Simulation summary

Q: What does HSE06 hybrid DFT give for Mn on Ga's site in GaAl7N8 [Cm] (an ordered alloy) (remark: this method missed its lab check on levels)?
A: The zero phonon line (electron capture at charge 0) is 3.00 eV, the relaxation energy (electron capture at charge 0) is 0.82 eV, the mean phonon energy (electron capture at charge 0) is 87 meV, the lower bound on the Huang Rhys factor (electron capture at charge 0) is 9.5, the classical barrier to nonradiative capture (electron capture at charge 0) is 1.44 eV and the emission peak if radiative (electron capture at charge 0) is 2.17 eV.

Task: estimate the DD-PBE0 on HSE06 geometries result for La$_{Hf}$–Y$_{Hf}$ in ordered Hf$_{0.5}$Zr$_{0.5}$O$_{2}$ [Pc, No. 7] (polar orthorhombic phase, Hf and Zr in alternate (001) planes, charge -1, spin 1/2, about C1 symmetry, nucleus: Zr with 7 O at 2.03 to 2.28 Å, 2.07 Å from the atom with the most spin) (remark: this charge is never the stable one; the isotropic part lacks core polarization).
Answer: axial ⁹¹Zr hyperfine coupling b (A∥ = a + 2b) 0.66 MHz

Q: What does r2SCAN-D4//ωB97X-D3(BJ) give for the gas-phase ion-pair formation e⁻ + Co(CO)2(NO)(py) → Co(CO)2(NO)⁻ + pyridine⁺ + e⁻ (py: pyridine) (remark: not checked against measurements)?
A: The thermochemical threshold energy at 0 K is 8.07 eV.

Q: What does rev-vdW-DF2//r2SCAN+rVV10 give for the reaction O-AlMe2* + MeNH2 → O-AlMe(NHMe)* + CH4 (co-reactant's ligand exchange; following O-H* + AlMe3 → O-AlMe2* + CH4; the grafted Al is bonded to one O and one OH of the surface) on α-cristobalite SiO$_{2}$(101) slab with 4.9 single Si–OH groups per square nanometer of surface (1.63 nm² cell) (remark: r2SCAN+rVV10 missed its lab check on barriers)?
A: The activation barrier (from the adsorbed state) is 0.84 eV, the transition-state energy (relative to the separated reactants) is -0.29 eV and the reverse barrier (from the adsorbed products) is 0.26 eV.

Q: What does ωB97M-V/SMD//B3LYP-D4 with no outer waters give for aqueous [As(C3H3O4)2(OH)4]⁻ (octahedral, singlet, ligand bound by 2 carboxyl O, protonated at carboxyl O ×2; ligand, in any protonation state: malonate)?
A: The intrinsic atomic orbital charge on As is 2.09 e, the mean intrinsic atomic orbital charge per malonate ligand is -0.59 e, the mean intrinsic atomic orbital charge per hydroxide ligand is -0.48 e and the intrinsic atomic orbital charge on the most positive H is 0.436 e.

Task: estimate the BEEF-vdW on rev-vdW-DF2 geometries result for an ordered monolayer of the sulfonic acid C12H26O3S (R-SO3H → RSO3* + H*, R = dodecyl, H* on a surface anion) on uncoated rutile-phase SnO$_{2}$(110) (3.11 molecules per nm², 2 per cell) (remark: not checked against measurements; sensitive to the slab's thickness).
Answer: reaction energy per molecule (from the uncoated surface and the gas, negative if favourable) -3.06 eV

Q: What does PBE0-D3(BJ)//ωB97X-D3(BJ) give for the reactant complex for gas-phase oxidative addition of N$_{2}$H$_{4}$ to NiCl$_{2}$ to give Ni(NH$_{2}$)$_{2}$Cl$_{2}$ (triplet) (remark: not checked against measurements)?
A: The enthalpy at 298 K relative to the separated reactants is -132.7 kJ/mol.

Q: What does r2SCAN ΔSCF give for Ge$_{Si}$–Ti$_{Si}$ in 4H-carborundum (4H polytype, charge 0, on the Si site with 4 C at 1.89 to 1.90 Å and the Si site with 4 C at 1.88 to 1.89 Å, atom: C with 2 Si at 1.86 Å, 1 Ge at 1.95 Å and 1 Ti at 2.01 Å, 2.0 Å from the defect) (remark: such values missed their lab check)?
A: The core-level C 1s binding-energy shift (relative to the same site in the perfect crystal) is -0.37 eV, the core-level C 1s binding-energy shift (relative to the mean over C's sites in the perfect crystal) is -0.35 eV, the initial-state part of the C 1s shift (relative to the same site in the perfect crystal) is -0.15 eV and the final-state (screening) part of the C 1s shift (relative to the same site in the perfect crystal) is -0.22 eV.

Q: What does HISS give for an As_2O≡Ga• centre near the interface of Al$_{2}$O$_{3}$ on Ga-terminated GaAs(001) (0.5 Å into the GaAs from interface 2, the lower cation-terminated (001) face of GaAs against Al2O3, total charge 0, reaction: Ga• + H2 → Ga-H + H) (remark: one path at one site in one model; not checked against measurements)?
A: The reaction energy from separated reactants to separated products is 1.19 eV.

Task: estimate the ωB97X-D3(BJ) result for the transition state of the gas-phase abstraction Co(tmeda)Cl2 + CH3 → Co(CH3N(CH2)CH2CH2N(CH3)CH3)Cl2 + CH4 (triplet path; tmeda: tetramethylethylenediamine) (remark: spin-contaminated).
Answer: C-H distance (breaking bond) 1.34 Å, C-H Mayer bond order (breaking bond) 0.50, C-H distance (forming bond) 1.35 Å and C-H Mayer bond order (forming bond) 0.55

Task: estimate the r2SCAN+rVV10 result for wurtzite AlN co-doped with Li (4.17% of cation sites) and Ta (4.17% of cation sites) (stress-free, one quasi-random Al44Li2Ta2N48 cell, lowest unconstrained path found for polarization reversal in 48 formula units) (remark: not checked against measurements).
Answer: switching barrier 77.4 meV per formula unit

Q: What does r2SCAN meta-GGA give for an In atom (bonded to 6 O; 2.29 Å from the defect) at an O vacancy (charge +2; the missing O was bonded to 4 In; nearest metals In at 2.0 Å, In at 2.2 Å, In at 2.3 Å, In at 2.3 Å and Ga at 3.4 Å) in a-InGaZnO (In:Ga:Zn = 10:1:1) (remark: not checked against measurements; a learned potential made the glass; without the cell's charged background, about 0.2 eV higher per unit of positive charge; with the core hole its sign may differ)?
A: The initial-state In 1s binding-energy shift (relative to its element's mean in the defect-free film) is -0.43 eV and the initial-state In 1s binding-energy shift (relative to the same atom without the defect) is -0.30 eV.

Q: What does r2SCAN+rVV10 give for 2 ML of pseudomorphic Ni on Ru(0001) (remark: the added element's arrangement is assumed)?
A: The work function is 4.45 eV.

Q: What does harmonic transition-state theory on r2SCAN+rVV10//rev-vdW-DF2 give for H transfer to the surface (SiH$_{3}$CH$_{3}$* → SiH$_{2}$CH$_{3}$* + H*) on the Si-terminated (112) slab of tetragonal MoSi$_{2}$ with a preadsorbed Cl layer of 8.1 atoms nm⁻² (1.24 nm² cell) (remark: the same calculation in rev-vdW-DF2 missed its lab check on clean surfaces' barriers; the surface itself rearranges; the layer has a lower arrangement that the search missed; the layer rearranges into a higher form than its reference, and a lower one may exist; may include a further rebuilding of the surface)?
A: The log10 of the forward rate constant in s⁻¹ (200 °C) is -4.4, the log10 of the forward rate constant in s⁻¹ (300 °C) is -1.6 and the log10 of the forward rate constant in s⁻¹ (400 °C) is 0.5.

Q: What does RPBE on rescaled PBEsol geometries give for the step along [1-210] (that of faces tilted towards (10-10)) on the (10-11) surface of Co [P63/mmc] (unreconstructed, terrace ending in a close pair of planes, one layer high, from the vicinal (40-43) surface with terraces 17.0 Å wide, second lowest-energy edge termination in PBEsol, whose least coordinated atom is Co with 6 neighbours) (remark: such dipoles came out smaller than the few measured ones)?
A: The step dipole moment per period (positive if it lowers the work function) is 0.201 D.

Task: estimate the r2SCAN meta-GGA result for cubic SrTiO$_{3}$ (Pm-3m) doped with Sb on 6.25% of the Ti sites (1.0×10²¹ cm⁻³) (periodic array of neutral dopants, at the undoped r2SCAN lattice, no spin-orbit coupling) (remark: the same calculation in HSE06 missed its lab check; forms that distort the whole host were lower).
Answer: Fermi level above the valence band edge 2.618 eV, optical effective mass of the electrons 0.774 m_e and unscreened plasma energy 1.37 eV

Q: What does r2SCAN meta-GGA give for an In atom (bonded to 6 O; 2.80 Å from the defect) at an O vacancy holding two H (charge +2; as one H on metal and a hydroxyl; the missing O was bonded to 1 In and 2 Ga; nearest metals Ga at 1.9 Å, In at 2.1 Å, Ga at 2.5 Å, In at 3.1 Å and Ga at 3.5 Å) in amorphous In-Ga-Zn oxide (In:Ga:Zn = 2:3:1) (remark: not checked against measurements; a learned potential made the glass; without the cell's charged background, about 0.2 eV higher per unit of positive charge; with the core hole its sign may differ)?
A: The initial-state In 1s binding-energy shift (relative to its element's mean in the defect-free film) is 0.34 eV and the initial-state In 1s binding-energy shift (relative to the same atom without the defect) is 0.44 eV.

Q: What does rev-vdW-DF2 on r2SCAN+rVV10 geometries give for one Ar atom in GeO$_{2}$ in the amorphous state (at one cell's lowest site, centred 3.15 Å from the nearest atom of the undisturbed glass, closest contact Ar to O 3.17 Å) (remark: not checked against measurements; a learned potential made the glass)?
A: The solution energy (from the free gas, negative if bound) is -0.21 eV.

Task: estimate the LC-ωPBE-D3(BJ)/SMD//B3LYP-D4 result for water-induced Si–O bond scission in aqueous Si(OSiH$_{3}$)F$_{2}$-OSiH$_{3}$ (a molecular model of SiO$_{2}$) (no further explicit waters, etchant at 1 mol/L, direct path with no adduct) (remark: this method missed its lab check; the change with temperature is unreliable).
Answer: log10 of the Eyring rate per bond in s⁻¹ (80 °C, in pure water) -6.5 and log10 of the Eyring rate per bond in s⁻¹ (160 °C, in pure water) -3.9

Q: What does r2SCAN meta-GGA give for a Ga atom (bonded to 4 O; 3.33 Å from the defect) at interstitial H (charge -1; as a hydroxyl; nearest metals Ga at 2.4 Å, Ga at 2.5 Å, In at 3.1 Å, Ga at 3.3 Å and Ga at 3.3 Å) in a-InGaZnO (In:Ga:Zn = 1:2:1) (remark: such values missed their lab check; a learned potential made the glass; metals trap two of the electrons, and in HSE06 such forms are almost never as stable as charge +1; includes a lasting rearrangement of the glass)?
A: The quadrupole coupling C_Q of ⁷¹Ga is 16.9 MHz and the field-gradient asymmetry η is 0.85.

Q: What does optB88-vdW on rev-vdW-DF2 geometries give for an ordered monolayer of the phosphonic acid C4H11O3P (R-PO(OH)2 → RPO3H* + H*, R = butyl, H* on a surface anion) on adsorbate-free RuO$_{2}$(110) (remark: this kind of calculation missed its lab check; r2SCAN+rVV10's magnetism here may be an artefact; at one density or more, not every molecule is bonded to the surface; at one density or more, a proton has passed between the heads, so the equation gives their average form; at one density or more, without spin, though the layer may be magnetic)?
A: The packing density with the lowest energy per molecule (out of 2.55, 3.4 and 5.1) is 2.55 molecules/nm².

Task: estimate the r2SCAN on HSE06 geometries result for Y$_{Hf}$–Y$_{Hf}$ in ferroelectric orthorhombic hafnium dioxide (charge -1, spin 1/2, about C1 symmetry, nucleus: Hf with 7 O at 2.05 to 2.21 Å, 2.15 Å from the atom with the most spin) (remark: this charge is never the stable one; the electron may be partly the host's own; the isotropic part lacks core polarization).
Answer: isotropic ¹⁷⁷Hf hyperfine coupling a -19.3 MHz and axial ¹⁷⁷Hf hyperfine coupling b (A∥ = a + 2b) 0.57 MHz

Q: What does LAK with a full core hole on r2SCAN geometries give for an O atom (neighbours In at 2.09 Å (which has 6 O), In at 2.10 Å (6 O), In at 2.23 Å (6 O)) in a-InGaZnO (In:Ga:Zn = 5:1:6) (defect-free, quenched sample 6, 1 eV broadening, energy scale calibrated to ZnO's measured peak) (remark: such values missed their lab check; a learned potential made the glass)?
A: The onset of the O K-edge absorption (where the cross-section reaches 0.25 Mb) is 531.06 eV, the centroid of the O K-edge absorption (over 528 to 548 eV) is 538.17 eV, the peak energy of the O K-edge absorption (1st of 4 peaks) is 532.8 eV, the peak energy of the O K-edge absorption (2nd of 4 peaks) is 536.3 eV, the peak energy of the O K-edge absorption (3rd of 4 peaks) is 538.6 eV and the peak energy of the O K-edge absorption (4th of 4 peaks) is 545.3 eV.

Q: What does r2SCAN+rVV10 give for Sn-alloyed polar Pca2₁ ZrO$_{2}$ with Sn on 6.25% of cation sites ((111) film at +2% biaxial strain, one quasi-random Zr30Sn2O64 cell)?
A: The mean Born effective charge of Sn is 4.52 e, the mean Born effective charge of Zr is 5.36 e and the mean Born effective charge of O is -2.65 e.

Q: What does LAK on r2SCAN geometries give for an In atom (with a share of the trapped electrons; neighbours O at 2.25, 2.30, 2.31, 2.40 and 2.64 Å; nearest metal Zn at 3.27 Å; 2.5 Å from the defect) at an O vacancy holding one H (charge -1; as H on metal; the missing O was bonded to 1 In, 1 Ga and 1 Zn; nearest metals Zn at 2.2 Å, Ga at 2.2 Å, In at 2.5 Å, Ga at 2.8 Å and Zn at 3.1 Å) in amorphous In-Ga-Zn oxide (In:Ga:Zn = 1:4:1) (remark: such values missed their lab check, which had only other elements; a learned potential made the glass; it may ionize in a larger cell; metals trap two of the electrons, and in HSE06 such forms are almost never as stable as charge +1)?
A: The quadrupole coupling C_Q of ¹¹⁵In is 166 MHz and the field-gradient asymmetry η is 0.40.

Task: estimate the r2SCAN with semicore states result for a Zn atom (bonded to 4 O at 1.92 to 2.04 Å) in a-InGaZnO (In:Ga:Zn = 2:1:3) (defect-free, quenched sample 6) (remark: such values missed their lab check; a learned potential made the glass).
Answer: quadrupole coupling C_Q of ⁶⁷Zn -16.9 MHz

Q: What does ωB97X-V give for the saddle point of the gas-phase WF$_{6}$ + CH$_{3}$C(O)OH → W(CH$_{3}$C(O)O)F$_{5}$ + HF protolysis step (singlet path)?
A: The W-F distance (breaking bond) is 2.68 Å, the W-F Mayer bond order (breaking bond) is 0.17, the H-O distance (breaking bond) is 1.57 Å, the H-O Mayer bond order (breaking bond) is 0.15, the W-O distance (forming bond) is 1.91 Å and the W-O Mayer bond order (forming bond) is 1.00.

Q: What does r2SCAN meta-GGA give for an added Bi atom in Ta4N5 [I4/m] (having taken the site of one Ta, which it pushed off)?
A: The Bader charge of Bi is 1.72 e, the magnetic moment of Bi is 0 μB, the relaxation volume is 21.7 Å³ and the shortest Bi-N distance is 2.14 Å.

Q: What does one-shot HSE06 on r2SCAN+rVV10 orbitals and geometries give for a free-standing 4-cation-layer film of hexagonal P-3m1 La$_{2}$O$_{3}$ with (0001) faces (indexed on a 3.9 × 3.9 × 6.1 Å cell, 2×2 cell, with 3 × (O replaced by 2 F) on each face per 53 Å² cell) (remark: not checked against measurements; the film left that phase as it relaxed, and what it became depends on the search; the phase may yet survive in DFT)?
A: The excess energy per surface area (mean of both faces, relative to the crystal and free HF and H2O at 0 K) is -1.880 J/m², the energy relative to the bulk hexagonal (P-3m1) phase and free HF and H2O at 0 K is -783.7 meV per cation and the energy change from the bare film (per O replaced by 2 F, taking up HF and giving off H2O, negative if favorable) is -2.893 eV.

Task: estimate the PBEsol on HSE06 geometries result for N$_{O}$–Ti$_{Zr}$ in m-zirconium oxide (charge 0, spin 1/2, on the O site with 3 Zr at a mean 2.09 Å, about C1 symmetry, nucleus: N with 1 Ti at 1.96 Å and 2 Zr at 2.18 to 2.24 Å, part of the defect and with the most spin) (remark: this charge is never the stable one).
Answer: isotropic ¹⁴N hyperfine coupling a 13.6 MHz, axial ¹⁴N hyperfine coupling b (A∥ = a + 2b) 31.8 MHz, quadrupole coupling eQVzz/h of ¹⁴N 5.62 MHz and net spin on the atom (in its Voronoi cell) 0.754 electrons

Task: estimate the PBE0-D3(BJ)//ωB97X-D3(BJ) result for the gas-phase dissociative electron attachment e⁻ + NbCl5(C2H4) → NbCl4(C2H4) + Cl⁻ (remark: not checked against measurements).
Answer: thermochemical threshold energy at 0 K -0.70 eV

Q: What does HSE06 on r2SCAN geometries give for an O atom (bonded to 3 In and 1 Zn; 2.82 Å from the defect) at interstitial H (charge -1; as H on metal; nearest metals In at 1.8 Å, In at 1.8 Å, In at 3.2 Å, In at 3.5 Å and In at 3.6 Å) in amorphous In-Zn-O with In:Zn = 2:1 (remark: such values missed their lab check; a learned potential made the glass; usually not the lowest form at this charge; includes a lasting rearrangement of the glass)?
A: The quadrupole coupling C_Q of ¹⁷O is -2.38 MHz.